According to PBEsol, wurtzite-type GaN with scandium substituted on 20.8% of the cation sites (zero pressure, one Ga$_{38}$Sc$_{10}$N$_{48}$ SQS) (remark: the same calculation in r2SCAN+rVV10 missed its lab check) has a high-frequency relative permittivity ε$_{∞}$ perpendicular to c of 6.11 and an ε$_{∞}$ parallel to c of 6.28. According to RPBE, Co segregant at the Σ3 (111)[1-10] STGB in bcc W (areal solute density 1/0.70 nm⁻²) (remark: the same calculation in r2SCAN missed its lab check) has a segregation energy at the most stable site, relative to a substitutional site in bulk W (negative = favorable segregation) of -1.65 eV. At the r²SCAN with semicore states level, a Ga atom (bonded to 4 O at 1.81 to 1.87 Å) in low-density amorphous structure of InGaZnO$_{4}$ at 4.75 grams per cubic centimetre (quenched structure 2, no defects) (remark: such values missed their lab check; a learned potential made the glass) shows a quadrupole interaction constant C_Q of the ⁷¹Ga nucleus of 16.7 MHz. At the r²SCAN+rVV10 level, a Ru monomer on Co(0001) (remark: this method missed its lab check on barriers) shows a lowest-barrier direction's hop activation energy of 0.066 eV.